r2SCAN+rVV10 predicts that the etch step (*O)SiF3 + H2O(g) → *OH + SiF3(OH)(g) (H2O breaking the last Si-O back bond; once the site has reacted with 2 HF) on α-cristobalite SiO2(101) with 4.9 single silanols per nm² (1.63 nm² cell) has a TS Bader partial charge on the reacting Si atom of 3.38 e and a TS Bader partial charge on the reacting H atom of 0.66 e.